Computed values

Calculations on a Ba_i center in Ba2Si3O8 (space group No. 14) with hybrid DFT (HSE06) (remark: further charges may be stable) yield a (2+/+) charge transition level above the VBM of 5.45 eV and a (2+/+) charge transition level below the CBM of 0.85 eV.
With r2SCAN with HSE06 band edges, we obtain for a Li_i center in iridium sulfide (Ir2S3) (space group No. 60) a (+/0) charge transition level above the VBM of 1.73 eV and a (+/0) charge transition level below the CBM of 0.05 eV.
With hybrid DFT (HSE06), we obtain for a Sc_i center in cadmium scandium selenide (CdSc2Se4) (space group No. 227) a (3+/2+) charge transition level above the VBM of 1.07 eV and a (3+/2+) charge transition level below the CBM of 0.29 eV.
Calculations on an O_P center in RhSbP (space group No. 14) with hybrid DFT (HSE06) yield a (+/0) charge transition level above the VBM of 0.27 eV, a (+/0) charge transition level below the CBM of 0.46 eV, a (0/-) charge transition level above the VBM of 0.30 eV and a (0/-) charge transition level below the CBM of 0.43 eV.
With hybrid DFT (HSE06), we obtain for Ga on Li's site in ferroelectric LiNbO3 (space group R3c) (remark: further charges may be stable) a (2+/+) charge transition level above the VBM of 4.25 eV and a (2+/+) charge transition level below the CBM of 0.87 eV.
Calculations on Pr vacancy in BaPr2Sc2O7 (space group P42/mnm) with hybrid DFT (HSE06) (remark: further charges may be stable; 4f levels left out) yield a (-/3-) charge transition level above the VBM of 1.44 eV and a (-/3-) charge transition level below the CBM of 3.74 eV.
With r2SCAN with HSE06 band edges, we obtain for an Ag_Zn center in silver zinc fluoride (Ag2Zn3F8) (space group No. 12) (site 4h at 0 0.26 0.5) a (+/0) charge transition level above the VBM of 0.91 eV, a (+/0) charge transition level below the CBM of 2.68 eV, a (0/-) charge transition level above the VBM of 1.71 eV and a (0/-) charge transition level below the CBM of 1.89 eV.
With PBE0, we obtain for the (Ga_Sn + Zn_Sn) complex in cassiterite (SnO2) a (2-/3-) charge transition level above the VBM of 2.48 eV.